the elementary step H2O(ads) + I(ads) → HI(ads) + OH(ads) on ScSi(010) (Sc/Si termination, axes c < a < b) was studied in RPBE//rev-vdW-DF2 (remark: not checked against measurements), where its reaction energy (each species adsorbed separately) equals 1.20 eV.
Within r2SCAN+rVV10//rev-vdW-DF2, the reaction SiH2Cl2* → SiH2Cl* + Cl* on Si-terminated C54-TiSi2(111) precovered with 1.7 C6H6 per nm² (1.82 nm² cell) (remark: the same calculation in rev-vdW-DF2 missed its lab check on clean surfaces' barriers; the saddle has no imaginary mode on a rigid slab) is found to have a reverse activation barrier from the separately adsorbed products of 0.62 eV and an energy of the transition state relative to the gas-phase reactant of -0.36 eV.
Within r²SCAN, vacancy-assisted Ti migration in intermetallic Ni2Al3 (P-3m1) (substituting for Ni, as a complex with a vacant Ni site) (remark: not checked against measurements) is found to have a solute-vacancy binding energy (positive if they attract) of 1.39 eV.
Mg on Ti's site in amorphous Ti35Al15N50 (mean over sites) was studied in r²SCAN (remark: not checked against measurements; a learned potential made the glass; some hops end in hardly any well; sites were chosen for an easy hop of the host's atom), where its barrier to hop into a neighbouring Ti vacancy equals 0.40 eV.
Within G0W0@ωB97X-D3(BJ)//ωB97X-D3(BJ), gaseous ZrCl2(OH)2 (name: dichlorodihydroxozirconium) (remark: not checked against measurements) is found to have a binding energy of occupied level 7 (counted from the highest, with levels of like energy grouped) of 13.1 eV, a binding energy of occupied level 8 (counted from the highest, with levels of like energy grouped) of 13.3 eV, a binding energy of occupied level 9 (counted from the highest, with levels of like energy grouped) of 17.6 eV, a binding energy of occupied level 10 (counted from the highest, with levels of like energy grouped) of 24.1 eV, a binding energy of occupied level 11 (counted from the highest, with levels of like energy grouped) of 30.8 eV and a binding energy of occupied level 12 (counted from the highest, with levels of like energy grouped) of 38.6 eV.
the gas-phase silylation MoH2Cp2 + SiHCl3 → MoH(SiCl3)Cp2 + H2 was studied in PBE0-D3(BJ)//ωB97X-D3(BJ) (remark: not checked against measurements), where its reaction enthalpy at 298 K equals -77.9 kJ/mol.
Within BEEF-vdW on rescaled rev-vdW-DF2 geometries, inward migration of atomic boron at the (111) surface of molybdenum (boron coverage 1.9 nm⁻², from the most favorable site on the surface to the most favorable one at most 2.15 Å beneath it) (remark: not checked against measurements; a whole plane shifted sideways, so it may depend on the slab's size) is found to have an overall barrier (without zero-point energy) of 2.28 eV.
Within HSE, a pair made of a Li-for-Zn substitution and a Mg-for-Zn substitution in IGZO (P2/m) (Ga and Zn ordered in rows, charge 0, spin 1/2, about C1 symmetry, nucleus: Ga with 5 O at 1.87 to 2.11 Å, 1.91 Å from the atom with the most spin) (remark: the isotropic part lacks core polarization) is found to have an isotropic ⁶⁹Ga hyperfine coupling a of -82.0 MHz and an axial ⁶⁹Ga hyperfine coupling b (A∥ = a + 2b) of -1.11 MHz.